r²SCAN predicts that antimony-121 Mössbauer spectra of tetragonal gold indium bismuth antimonide (Au4InBiSb2) (I4/mmm) has an isomer shift against InSb (Sb) of -1.91 mm/s and a quadrupole coupling (Sb) of -0.92 mm/s.

r²SCAN predicts that the 121Sb Mössbauer spectrum of Ni9Al2Sb (P4/mmm) has an isomer shift against InSb (Sb) of 2.72 mm/s, a quadrupole coupling (Sb) of -2.64 mm/s, a field gradient Vzz (Sb) of 6.02 ×10²¹ V/m² and a field gradient's asymmetry (Sb) of 0.00.

r²SCAN+rVV10 predicts that antimony-121 Mössbauer spectra of rhombohedral barium thorium antimonide (BaThSb2) (R-3m) has an isomer shift against InSb (Sb) of 1.06 mm/s, a quadrupole coupling (Sb) of -0.33 mm/s, a field gradient Vzz (Sb) of 0.76 ×10²¹ V/m² and a field gradient's asymmetry (Sb) of 0.00.

r²SCAN+rVV10 predicts that the 121Sb Mössbauer spectrum of PdSb3 (Im-3) has an isomer shift against InSb (Sb) of -1.64 mm/s, a quadrupole coupling (Sb) of -3.51 mm/s, a field gradient Vzz (Sb) of 8.00 ×10²¹ V/m² and a field gradient's asymmetry (Sb) of 0.82.

r²SCAN gives antimony-121 Mössbauer spectra of tetragonal lanthanum rhodium antimonide (La2Rh5Sb2) (P4/mmm) an isomer shift against InSb (Sb) of 2.00 mm/s, a quadrupole coupling (Sb) of -9.17 mm/s, a field gradient Vzz (Sb) of 20.9 ×10²¹ V/m² and a field gradient's asymmetry (Sb) of 0.00.

r²SCAN gives the 121Sb Mössbauer spectrum of Sr2CuSbS5 (Cmc21) an isomer shift against InSb (Sb) of -1.05 mm/s, a quadrupole coupling (Sb) of 3.88 mm/s, a field gradient Vzz (Sb) of -8.86 ×10²¹ V/m² and a field gradient's asymmetry (Sb) of 0.24.

r²SCAN+rVV10 gives the 121Sb Mössbauer spectrum of Gd5CoSb2 (Pnma) an isomer shift against InSb (Sb) of 1.71 mm/s, a quadrupole coupling (Sb) of -1.78 mm/s, a field gradient Vzz (Sb) of 4.07 ×10²¹ V/m² and a field gradient's asymmetry (Sb) of 0.95.

r²SCAN predicts that the 121Sb Mössbauer spectrum of La2Pd4Ga3Sb (P-4m2) has an isomer shift against InSb (Sb) of 1.10 mm/s, a quadrupole coupling (Sb) of 6.72 mm/s, a field gradient Vzz (Sb) of -15.3 ×10²¹ V/m² and a field gradient's asymmetry (Sb) of 0.00.

r²SCAN gives antimony-121 Mössbauer spectra of cubic lanthanum rhodium antimonide (La4Rh7Sb6) (Im-3m) an isomer shift against InSb (Sb) of 1.03 mm/s, a quadrupole coupling (Sb) of -5.51 mm/s, a field gradient Vzz (Sb) of 12.6 ×10²¹ V/m² and a field gradient's asymmetry (Sb) of 0.00.

r²SCAN gives antimony-121 Mössbauer spectra of orthorhombic Sc6SbTe2 (Pnma) an isomer shift against InSb (Sb) of 2.02 mm/s, a quadrupole coupling (Sb) of 3.44 mm/s, a field gradient Vzz (Sb) of -7.85 ×10²¹ V/m² and a field gradient's asymmetry (Sb) of 0.58.

r²SCAN gives antimony-121 Mössbauer spectra of tetragonal titanium cobalt palladium antimonide (Ti8Co2PdSb4) (I-42m) an isomer shift against InSb (Sb) of 1.81 mm/s, a quadrupole coupling (Sb) of -3.47 mm/s, a field gradient Vzz (Sb) of 7.92 ×10²¹ V/m² and a field gradient's asymmetry (Sb) of 0.34.

r²SCAN+rVV10 predicts that antimony-121 Mössbauer spectra of rhombohedral NaAg2SbCl6 (R3) has an isomer shift against InSb (Sb) of -10.59 mm/s, a quadrupole coupling (Sb) of 0.32 mm/s, a field gradient Vzz (Sb) of -0.73 ×10²¹ V/m² and a field gradient's asymmetry (Sb) of 0.00.